DFT results

Task: estimate the transition-state theory on rev-vdW-DF2//r²SCAN+rVV10 (no better than guessing on published processes) result for the initial uptake of tetrakis(tert-butoxo)hafnium after the inhibitor aniline (100 Pa; a full layer wherever it stays) on bare Cu(111) versus amorphous Si<sub>3</sub>N<sub>4</sub> with 4.3 NH<sub>2</sub> and 4.3 NH per nm² (precursor pressure at the surface 10 Pa) (remark: this method missed its lab check on sticking probabilities; first steps on ideal surfaces, not a film's selectivity; one patch of a glass that a learned potential made; the slab has a lower form; this approach missed its lab check on selectivity; uptake on Cu(111) is rough).
Answer: decadic logarithm of the uptake rate ratio r(Cu(111))/r(Si<sub>3</sub>N<sub>4</sub>) at 150 °C -2.0